Simulation summary

compound & space group & method & remark & magnetization M [μ_B/atom] \\
\hline
TlClO$_2$ & No. 113 & r2SCAN+rVV10 & - & 0.00 \\
Fe$_3$GeTe & No. 187 & r2SCAN & - & 1.58 \\
Ba2CuReO6 & Fm-3m & r2SCAN & - & 0.00 \\
Cr$_3$Fe$_3$GeAs$_2$ & No. 189 & PBE & - & 0.00 \\
MnO2 & R-3m & r2SCAN+rVV10 & the magnetic order is undecided & 0.00 \\
Pd$_2$CuSn & No. 51 & r2SCAN & - & 0.00 \\
La$_2$AuTl & No. 38 & r2SCAN & - & 0.00 \\
YCoNi$_4$ & No. 191 & r2SCAN & - & 0.54 \\
CrPSe & No. 198 & PBE & - & 1.00 \\
HfTiNi$_2$ & No. 225 & r2SCAN & - & 0.00 \\
Ta$_2$Pb$_{13}$Sn$_2$Se$_3$ & No. 187 & r2SCAN & - & 0.00 \\
BiSbF$_6$ & No. 1 & PBE0 & - & 0.00 \\
Cs$_2$LiAl$_3$F$_{12}$ & No. 166 & PBE & - & 0.00 \\
Cs$_3$VS$_4$ & No. 217 & PBE & - & 0.00 \\
K$_3$I$_6$Br & No. 12 & r2SCAN+rVV10 & - & 0.00 \\
Sr$_2$ZnH$_6$ & No. 225 & r2SCANh & - & 0.00 \\